Computed values

Calculations on gaseous SbH2(OSiMe3)⁻ (doublet, anion of: dihydrido(trimethylsiloxo)antimony) with ωB97X-D3(BJ) yield a center-to-ligand d_min(Sb–H) of 1.712 Å, a center-to-ligand d_max(Sb–H) of 1.797 Å, a r(Sb-O) of 2.329 Å, a bond angle ∠(H–Sb–H) of 86 deg, a min ∠H-Sb-O of 83 deg and a largest H–Sb–O bond angle of 140 deg.